DFT results

[r2SCAN+rVV10] clean GaP(110) slab, reaction H2S(g) → SH* + H* (dissociative adsorption; SH goes to the Ga atom and H to the P atom) at two bonded surface atoms (bare Ga and bare P), 1.25 nm² cell: final length of the S-Ga bond formed in the reaction = 2.23 Å, final length of the H-P bond formed in the reaction = 1.42 Å